{"compound": "Li2TaNbO6", "space_group": "R-3", "system": "+2% biaxial strain in the (0001) plane", "method": "PBE", "electron effective mass [m₀]": 0.62}
{"compound": "orthorhombic magnesium silicon nitride", "method": "r²SCAN", "electron effective mass [m₀]": 0.36}
{"compound": "W2Mo2S7Se", "space_group": "P3m1", "system": "-1.5% biaxial strain in the (0001) plane", "method": "GFN1-xTB (tight binding)", "electron effective mass [m₀]": 1.20}
{"compound": "ordered W0.5Mo0.5SSe", "space_group": "P3m1", "system": "at 1.5 GPa", "method": "GLLB-SC", "electron effective mass [m₀]": 0.53}
{"compound": "Cs2IBr", "space_group": "Fm-3m", "method": "RPBE", "electron effective mass [m₀]": 0.31}
{"compound": "Al3AsGa3P5", "space_group": "P3m1", "system": "+0.5% biaxial strain in the (0001) plane", "method": "RPBE", "electron effective mass [m₀]": 0.17}
{"compound": "SSeW", "space_group": "Cm", "system": "-0.8% biaxial strain in the (100) plane", "method": "PBE+D3(BJ)", "remark": "doubtful", "electron effective mass [m₀]": 0.45}
{"compound": "KO6Sn2Y", "space_group": "Amm2", "system": "at 5 GPa", "method": "PBEsol", "electron effective mass [m₀]": 0.25}
{"compound": "ordered W0.25Mo0.75S0.5Se1.5", "space_group": "Cm", "method": "GFN1-xTB (tight binding)", "remark": "doubtful: it relaxed to a cell whose proportions differ from the given one's by over 8%", "electron effective mass [m₀]": 0.97}
{"compound": "ordered Sn0.5Si0.5O2", "space_group": "P-6m2", "method": "r²SCAN", "electron effective mass [m₀]": 0.58}
{"compound": "Al2GaN3", "space_group": "Cmc21", "system": "+1.5% shear strain between [010] and [100]", "method": "PBEsol", "electron effective mass [m₀]": 0.28}
{"compound": "Si5GeN8", "space_group": "Pm", "system": "+4.5% biaxial strain in the (001) plane, other dimensions held", "method": "PBE", "electron effective mass [m₀]": 0.39}
{"compound": "ordered Hf0.5Ti0.5O2", "space_group": "Pnc2", "system": "+1.2% biaxial strain in the (001) plane", "method": "PBEsol", "remark": "doubtful", "electron effective mass [m₀]": 1.93}
{"compound": "SnGeO4", "space_group": "P21/c", "system": "-0.5% biaxial strain in the (001) plane", "method": "revPBE+D3", "electron effective mass [m₀]": 0.17}
{"compound": "Ga3PAsSb", "space_group": "Imm2", "method": "WC", "remark": "doubtful: the gap is so narrow that the bands may be inverted", "electron effective mass [m₀]": 0.02}
{"compound": "BGa4N6Sc", "space_group": "P3m1", "method": "LDA", "electron effective mass [m₀]": 0.25}
{"compound": "willemite-II silicon nitride", "system": "+3.38% shear strain between [001] and [110]", "measured": "Si3N4 (amorphous): electron mass 0.5 m_e (film, approximate value)", "method": "r2SCAN+D4", "remark": "doubtful", "electron effective mass [m₀]": 0.84}
{"compound": "fluorite-type strontium fluoride", "system": "+1% biaxial strain in the (001) plane", "method": "PBE+D3(BJ)", "electron effective mass [m₀]": 0.52}
{"compound": "GaAlN2", "space_group": "Pmc21", "system": "-3% uniaxial strain along [010], other dimensions held", "method": "PBE", "electron effective mass [m₀]": 0.25}
{"compound": "Mg4ZnCdO6", "space_group": "Pm", "system": "+1% biaxial strain in the (001) plane", "method": "r²SCAN", "electron effective mass [m₀]": 0.31}
{"compound": "TiSiO4 (titanium orthosilicate)", "space_group": "C2", "system": "-1% biaxial strain in the (010) plane", "method": "PBEsol", "remark": "doubtful", "electron effective mass [m₀]": 1.99}
{"compound": "double perovskite Ba2ScTaO6", "space_group": "Fm-3m", "method": "PBE", "electron effective mass [m₀]": 0.58}
{"compound": "ordered In0.5Sc0.5N", "space_group": "P3m1", "method": "PBE", "electron effective mass [m₀]": 0.21}
{"compound": "ordered BiIn0.5Ga0.5O3", "space_group": "P-6m2", "method": "rSCAN", "electron effective mass [m₀]": 0.42}
{"compound": "AgLaO4Ti", "space_group": "I4mm", "method": "PBEsol", "electron effective mass [m₀]": 0.82}
{"compound": "B5GaN5P", "space_group": "Amm2", "method": "PBE+D3", "electron effective mass [m₀]": 0.48}
{"compound": "AlGa5P6", "space_group": "C222", "system": "+2.4% biaxial strain in the (001) plane, other dimensions held", "method": "GLLB-SC", "electron effective mass [m₀]": 0.33}
{"compound": "WO3", "space_group": "Pm-3m", "system": "-1% biaxial strain in the (001) plane", "measured": "unstrained WO3 (P21/c): electron mass 0.9 m_e (298 K, approximate value)", "method": "r²SCAN", "remark": "doubtful", "electron effective mass [m₀]": 0.26}
{"compound": "BaO6PbTi2", "space_group": "Pm", "system": "-1% biaxial strain in the (001) plane", "method": "PBEsol", "electron effective mass [m₀]": 0.72}
{"compound": "ordered W0.75Mo0.25Se2", "space_group": "Pmm2", "system": "+1.5% biaxial strain in the (010) plane", "method": "PBE+D3(BJ)", "remark": "doubtful", "electron effective mass [m₀]": 0.74}
{"compound": "Al4GaN6Y", "space_group": "Cm", "system": "+4.5% biaxial strain in the (100) plane", "method": "PBEsol", "electron effective mass [m₀]": 0.28}
{"compound": "AlO6Y3", "space_group": "Cm", "method": "LDA", "electron effective mass [m₀]": 0.47}